Computed values

Compound & Space group & System & Theory & Remark & Result \\
\hline
TaN(10-11) surface reaction (CH3)3CN* → CH3C(CH2)(CH3)N* + H* (ε phase, N-terminated slab) & - & - & rev-vdW-DF2 & not checked against measurements & ΔE_rxn (species adsorbed separately) -0.48 eV \\
the gas-phase dissociative electron attachment e⁻ + Ir(Me-amd)(C2H4) → Ir(C2H4) + Me-amd⁻ & - & Me-amd: N,N'-dimethylacetamidinato & ωB97M-V//ωB97X-D3(BJ) & not checked against measurements & thermochemical reaction threshold ΔE(0 K) 1.91 eV \\
CuAu-ordered Ga0.5Al0.5As & - & C atom occupying a Ga lattice site (CGa), atomically ordered alloy & HSE06 & this method missed its lab check & most positive thermodynamically stable charge state 1 e; minimum stable charge state -1 e \\
indium gallium zinc oxide (ZnInGaO4) & R3m, no. 160 & Zr atom occupying a Ga lattice site (ZrGa) & HSE06 + a hydrogenic model with r2SCAN's band mass & less sure for a partly filled d or f shell; the host's gap may be too narrow; this method missed its lab check & (+/0) charge transition level above the VBM 3.01 eV; (+/0) charge transition level below the CBM 0.03 eV \\
amorphous AlF3 & - & ligand transfer F* + Al(CH3)3 → CH3* + AlF(CH3)2, which hands CH3 to a top Al atom (originally bonded to 5 F), simulation cell with a 1.39 nm² cross-section parallel to the surface & HSE06-D3(BJ)//r2SCAN+rVV10 & not checked against measurements; one site of one small amorphous model & ΔE_ads before reaction (negative if bound) -1.05 eV; energy of the separated products relative to the separated reactants -0.24 eV; reaction energy from the separated reactants to the adsorbed products, before desorption -1.48 eV; energy of the desorbed gaseous product relative to its adsorbed state 1.24 eV \\
manganese–cesium neutral-atom pair in isolation & - & lowest-energy state found, separate α and β spatial orbitals & scalar-relativistic LDA & unlike r2SCAN's & number of unpaired electrons (n_α − n_β) at r = 1.5 Å 2; number of unpaired electrons (n_α − n_β) at r = 1.6 Å 2 \\
gas-phase ion-pair formation e⁻ + Ru(allyl)Cl(CO) → Ru(allyl)(CO)⁺ + Cl⁻ + e⁻ & - & - & ωB97M-V//ωB97X-D3(BJ) & not checked against measurements & thermochemical reaction threshold ΔE(0 K) 7.27 eV \\
Si-site C complexed with H in the vicinity of the interface between SiO2 and basal-plane 4H-SiC & - & 3.2 Å deep in 4H-SiC, interface 1, Si-face (0001) 4H-SiC/SiO2 & HISS & one site in one model; not checked against measurements & binding energy of H relative to a free H atom (positive if bound), charge state -1 before and after binding 3.34 eV; E_bind(H) (isolated-atom reference, exothermic positive, E_F = E_CBM of 4H-SiC) 3.26 eV \\
amorphous SiO2 surface with an OH density of 4.1 nm⁻² & - & HfCl4 adsorbed on a full inhibitor layer of 1,2,4-triazole (bound by triazole + OH* → C2H2N3* + H2O; 3.4 per nm²), less one molecule per cell,, 1.45 nm² periodic slab, gas held at 10 Pa & transition-state theory on optB88-vdW//r2SCAN+rVV10 & not checked against measurements; one patch of a glass that a learned potential made; the slab has a lower form; with estimated vibrations & log10 of the equilibrium site occupancy (fraction of sites) by the intact molecule at 250 °C, neglecting reactions 0.0 \\
clean Si(001)-2×1 at an in-plane strain of −3.0% & - & reaction SiH4(g) → SiH3* + H* (dissociative adsorption) at the two atoms of one dimer (bare Si and bare Si), cell cross-section 2.22 nm² parallel to the surface & HSE06-D3(BJ)//r2SCAN+rVV10 & r2SCAN+rVV10 missed its lab check on barriers & energy barrier measured from the adsorbed state 0.34 eV; E_TS relative to separated reactants -0.19 eV; reverse activation barrier E_a(rev) 2.10 eV \\
vapor-phase conversion of MoO2Br2 and Si2H6 into MoH(O)2Br and SiH3SiH2Br by exchange of ligands & - & - & CCSD(T)//ωB97X-D3(BJ) & not checked against measurements; its basis overbinds saddles with such heavy atoms, so the barrier is probably too low & ΔH‡(298 K) relative to separated reactants on the singlet surface 108.0 kJ mol⁻¹ \\
silicon nitride (Si3N4) & - & recoiling N atom, beta-Si3N4, struck atom on a threefold rotation axis, 3 bonds to Si, box of 182 atoms at 0 K, initial kinetic energy 17.2 eV directed at approx. 3° to [0001], 87° from the vector to a bonded atom, N atom 2.9 Å ahead and 0.1 Å off the recoil line, single simulation & r2SCAN molecular dynamics & - & time to peak potential energy 78.6 fs; distance of the primary knock-on atom (PKA) from its initial position when the potential energy is highest 2.80 angstrom; shortest N-N interatomic distance in the supercell during the trajectory 1.21 angstrom; closest approach between any nitrogen atom and any silicon atom in the cell 1.63 angstrom; shortest Si-Si interatomic distance in the supercell during the trajectory 2.74 angstrom \\
tetragonal tin monoxide & - & interstitial Ta (Ta_{i}), Δμ_i = 0 for all elements, relative to the elemental phases & HSE06 & an unsure finite-size correction; a lower state may be missing; a hybrid suits this metal reservoir poorly; not checked against measurements & energy of defect formation with the Fermi level at the gap centre 2.18 eV; most stable charge state with the Fermi level at midgap 2 e; E_f(q = +3, E_F = E_VBM) 1.80 eV; E_f(q = +2, E_F = E_VBM) 1.84 eV; E_f(q = +1, E_F = E_VBM) 2.03 eV; E_f(q = 0, E_F = E_VBM) 2.25 eV \\
gas-phase dissociative electron attachment e⁻ + SiMeBr2 → SiBr2 + CH3⁻ & - & - & B2GP-PLYP-D3(BJ)//ωB97X-D3(BJ) & not checked against measurements & thermochemical reaction threshold ΔE(0 K) 2.09 eV \\
lone Cr adatom on Ti-terminated TiN(111) with nothing else adsorbed & - & - & transition-state theory on RPBE with rev-vdW-DF2's prefactor & the same calculation in r2SCAN+rVV10 missed its lab check on barriers; the program warned about an electronic state; the slab's magnetism may be an artefact & Γ_hop per path in the easiest direction at 25 °C 4.1e+10 s⁻¹; Γ_hop per path in the easiest direction at 100 °C 9e+10 s⁻¹ \\
ethylenediamine-mediated aqueous Si–N bond hydrolysis in the Si(OH)3-NH2 cluster model of SiN_x & - & plus 3 explicit H2O, etchant conc. 1 M, proceeding associatively & ωB97M-V/SMD//B3LYP-D4 & this method missed its lab check; in ωB97M-V/SMD it lies below a neighboring minimum, so is no barrier from that side & ΔG of TS2 vs. separated reactants (H transfer, 25 °C) 1.1 kJ mol⁻¹ \\
silicon carbide (SiC) & P6_3mc, no. 186 & Ga on Si's site at the double Shockley stacking fault (6,2) on (0001), 4H, Zhdanov sequence towards the Si face, q = -1 & HSE06 on r2SCAN geometries (VASP) & not checked against measurements; uncertain by about 0.01 eV from the potential step across the fault & segregation energy (on the site nearest the fault plane, negative if bound, from the bulk's hexagonal site, from the side of the polar fault on which the guest's energy is lower) 0.215 eV; segregation energy (on the lowest site near the fault, negative if bound, from the bulk's hexagonal site, from the side of the polar fault on which the guest's energy is lower) 0.077 eV \\
rearranged form of bare β-Ga2O3(010), after replacing 0.7 O per nm² by 2 Br each & - & reaction O(surface) + 2 HBr(g) → 2 Br(surface) + H2O(g), 1.37 nm² cell & RPBE//r2SCAN+rVV10 & not checked against measurements; a rebuilt layer, which a real surface needn't reach & mean differential reaction energy over the range from zero to this coverage -2.39 eV \\
amorphous TiO2 with 4.1 OH per nm² & - & reaction O-H* + Ru(tmm)(CO)3 → O-Ru(CO)3(tmm·H)* (Ru(tmm)(CO)3 = tricarbonyl(trimethylenemethane)ruthenium) at a full inhibitor layer of trimethoxy(propyl)silane (bound by Si(nPr)(OMe)3 + H* → SiC5H13O2* + CH4O; 2.0 per nm²), 1.46 nm² cell & r2SCAN+rVV10 & one patch of a glass that a learned potential made & reacting H-C distance at the transition state 1.23 angstrom; reacting Ru-O distance at the transition state 3.15 angstrom; reacting O-H distance at the transition state 1.49 angstrom; reacting Ru-C distance at the transition state 2.52 angstrom \\
elementary step cyclo[CCHCH2CH2CHCH]* → cyclo[CCHCH2CHCHCH]* + H* on the Co(0001) surface & - & - & optB88-vdW//rev-vdW-DF2 & the same calculation in rev-vdW-DF2 missed its lab check & activation energy from the adsorbed reactant 0.36 eV \\
V adatom on a free-standing 1T-ZrS2 monolayer containing a single top-layer S vacancy & - & - & RPBE on r2SCAN+rVV10 geometries & the same calculation in r2SCAN+rVV10 missed its lab check & maximum binding energy over all sites, relative to the free atom (positive = bound) 3.84 eV; energy at the top of the pass-through barrier, relative to the atom far from the sheet -1.50 eV; lowest-energy-site energy with respect to an adatom on the pristine monolayer -0.17 eV; transition-state energy for passing through the sheet, relative to an adatom on the pristine sheet 2.17 eV \\
wurtzite Al0.75Sc0.25N doped with 33.3% Ga on the cation sites & - & zero pressure, one Al20Ga16Sc12N48 SQS, single-domain state & PBEsol & not checked against measurements & piezoelectric tensor component e33 1.86 C/m²; piezoelectric tensor component e31 -0.63 C/m²; piezoelectric tensor component e15 -0.29 C/m²; effective thin-film piezoelectric coefficient e31,f -1.55 C/m² \\
AlN(0001) with three NH2 and one NH3 per four surface Al atoms & - & 3-hexyne adsorbed, cell footprint 1.00 nm² & transition-state theory on r2SCAN+rVV10 & not checked against measurements; the polar slab has an unscreened field & Arrhenius E_a for molecular desorption at 250 °C 0.44 eV; log10 of the prefactor of molecular desorption in s⁻¹ at 250 °C 16.7; log10(k_des/s⁻¹) for molecular desorption at 150 °C 11.5; log10(k_des/s⁻¹) for molecular desorption at 250 °C 12.5 \\
the reaction Mo(CH2CHCH2)* → Mo(CH2CCH2)* + H* on Mo(321) & - & - & r2SCAN+rVV10//rev-vdW-DF2 & this method puts whole depositions too far uphill & ΔE_rxn (species adsorbed separately) -0.19 eV \\